DFT results

Calculations on intermetallic Ca2ScAu2 [#127] with DFT-r2SCAN yield a reflectance (450 nm) of 66 %, a reflectance (550 nm) of 62 %, a reflectance (633 nm) of 63 % and a reflectance (650 nm) of 64 %.
With DFT-r2SCAN, we obtain for LuBe13 [Fm-3c] a reflectance (450 nm) of 45 %, a reflectance (550 nm) of 49 %, a reflectance (633 nm) of 48 % and a reflectance (650 nm) of 48 %.
With DFT-r2SCAN, we obtain for intermetallic Zr2AuGa2 [#12] a reflectance (450 nm) of 44 %, a reflectance (550 nm) of 47 %, a reflectance (633 nm) of 50 % and a reflectance (650 nm) of 50 %.
Calculations on intermetallic Hf2Zr3Al [#26] with DFT-r2SCAN yield a reflectance (450 nm) of 58 %, a reflectance (550 nm) of 58 %, a reflectance (633 nm) of 59 % and a reflectance (650 nm) of 59 %.
With DFT-r2SCAN, we obtain for intermetallic MgNi3Zn2 [#123] a reflectance (450 nm) of 41 %, a reflectance (550 nm) of 57 %, a reflectance (633 nm) of 63 % and a reflectance (650 nm) of 64 %.
With DFT-r2SCAN, we obtain for intermetallic Ga7Al5 [#12] a reflectance (450 nm) of 95 %, a reflectance (550 nm) of 95 %, a reflectance (633 nm) of 95 % and a reflectance (650 nm) of 95 %.
Calculations on intermetallic Cu2Zn3Al [#70] with DFT-r2SCAN yield a reflectance (450 nm) of 74 %, a reflectance (550 nm) of 76 %, a reflectance (633 nm) of 75 % and a reflectance (650 nm) of 75 %.
Calculations on intermetallic Pt2Zn3Sn2 [#194] with DFT-r2SCAN yield a reflectance (450 nm) of 55 %, a reflectance (550 nm) of 54 %, a reflectance (633 nm) of 57 % and a reflectance (650 nm) of 58 %.
With r2SCAN+rVV10, we obtain for BiInS2 (bismuth indium sulfide) [#166] a reflectance (450 nm) of 40 %, a reflectance (550 nm) of 42 %, a reflectance (633 nm) of 29 % and a reflectance (650 nm) of 26 %.
With DFT-r2SCAN, we obtain for La2Pt9Al16 [Immm] a reflectance (450 nm) of 45 %, a reflectance (550 nm) of 50 %, a reflectance (633 nm) of 53 % and a reflectance (650 nm) of 53 %.
With r2SCAN+rVV10, we obtain for Y4SnSbTe2 [#10] a reflectance (450 nm) of 34 %, a reflectance (550 nm) of 36 %, a reflectance (633 nm) of 36 % and a reflectance (650 nm) of 36 %.
Calculations on intermetallic Sc4Sn3 [#220] with DFT-r2SCAN yield a reflectance (450 nm) of 45 %, a reflectance (550 nm) of 48 %, a reflectance (633 nm) of 53 % and a reflectance (650 nm) of 54 %.
With r2SCAN+rVV10, we obtain for Sr4AuSb2 (strontium gold antimonide) [#166] a reflectance (450 nm) of 45 %, a reflectance (550 nm) of 31 %, a reflectance (633 nm) of 32 % and a reflectance (650 nm) of 33 %.
Calculations on β1-NiZn with DFT-r2SCAN yield a reflectance (450 nm) of 44 %, a reflectance (550 nm) of 57 %, a reflectance (633 nm) of 63 % and a reflectance (650 nm) of 63 %.
Calculations on Hf2NiRhCu2Al2 [#115] with DFT-r2SCAN yield a reflectance (450 nm) of 42 %, a reflectance (550 nm) of 38 %, a reflectance (633 nm) of 45 % and a reflectance (650 nm) of 48 %.
With DFT-r2SCAN, we obtain for AgPdSe4 [P2/m] a reflectance (450 nm) of 52 %, a reflectance (550 nm) of 55 %, a reflectance (633 nm) of 54 % and a reflectance (650 nm) of 54 %.
Calculations on La3AcH8 (lanthanum actinium hydride) [#221] with DFT-r2SCAN yield a reflectance (450 nm) of 15 %, a reflectance (550 nm) of 38 %, a reflectance (633 nm) of 37 % and a reflectance (650 nm) of 35 %.
Calculations on Sc2ZrTiO [P4/mmm] with DFT-r2SCAN yield a reflectance (450 nm) of 49 %, a reflectance (550 nm) of 52 %, a reflectance (633 nm) of 54 % and a reflectance (650 nm) of 54 %.
Calculations on intermetallic La6CoNiAg2 [#148] with DFT-r2SCAN yield a reflectance (450 nm) of 47 %, a reflectance (550 nm) of 55 %, a reflectance (633 nm) of 59 % and a reflectance (650 nm) of 59 %.
Calculations on intermetallic BaBi3 [#63] with r2SCAN+rVV10 yield a reflectance (450 nm) of 48 %, a reflectance (550 nm) of 61 %, a reflectance (633 nm) of 66 % and a reflectance (650 nm) of 67 %.
With DFT-r2SCAN, we obtain for YRh2IrC (yttrium rhodium iridium carbide) [#123] a reflectance (450 nm) of 51 %, a reflectance (550 nm) of 53 %, a reflectance (633 nm) of 54 % and a reflectance (650 nm) of 53 %.
Calculations on intermetallic Ta2Ni5 [#72] with DFT-r2SCAN yield a reflectance (450 nm) of 58 %, a reflectance (550 nm) of 60 %, a reflectance (633 nm) of 60 % and a reflectance (650 nm) of 60 %.
With DFT-r2SCAN, we obtain for intermetallic CaPdIn [#189] a reflectance (450 nm) of 42 %, a reflectance (550 nm) of 59 %, a reflectance (633 nm) of 73 % and a reflectance (650 nm) of 72 %.
Calculations on Fe3Al2Si (iron aluminum silicide) [#194] with DFT-r2SCAN yield a reflectance (450 nm) of 55 %, a reflectance (550 nm) of 52 %, a reflectance (633 nm) of 52 % and a reflectance (650 nm) of 52 %.